Computed values

compound & symmetry & system & theory & remark & result \\
\hline
tetragonal AgCeAs2(1 0 0) surface & P4/nmm & d_slab = 6.1 Å & MACE-MPA-0 (machine-learned potential) & - & surface energy γ 1.06 J/m2 \\
monoclinic GaCdCuS3 & Cm & substitutional O impurity at the S site (next to 2 Cd, 1 Cu and 1 Ga), on 1 of 18 sublattice sites & HSE06 hybrid DFT & - & ΔE_sub -0.73 eV \\
tetragonal W11NbTa4 & P-4m2 & neutral vacant W site (site 3 of 7), relative to the pure elements, supercell of 32 atoms & GGA-PBEsol & - & E_f 4.92 eV \\
monoclinic Cd3AsI3 & Pm & neutral interstitial He atom, relative to the pure elements, supercell of 28 atoms & HSE06 hybrid DFT & doubtful: it includes the strain energy of another functional's geometry & E_f 0.17 eV \\
Mo4TiS8Se2 & - & 2D form & r2SCAN+SOC & doubtful & electron affinity 5.80 eV \\
cubic Bi4Ba3O12 & Im-3 & neutral vacant Ba site, relative to the pure elements, supercell of 38 atoms & SevenNet-l3i5 (machine-learned potential) & - & E_f 8.03 eV \\
orthorhombic AgCsSe4(0 1 0) surface & P2_12_12_1 & d_slab = 8.9 Å & HSE06 hybrid DFT & doubtful: the cell's symmetry or starting geometry may have kept it from a lower structure & VBM depth below vacuum 4.72 eV \\
triclinic MnVNbSe4 & P1 & substitutional Te impurity at the Se site (next to 1 Mn, 1 Nb and 2 V), on 1 of 16 sublattice sites & r2SCAN meta-GGA & doubtful: the cells may differ in a second way, such as a distortion that only some of them made, so their differences needn't come from the stated change & density of electronic states g(E) within roughly 0.4 eV on either side of the Fermi level 0.227 states/eV per atom \\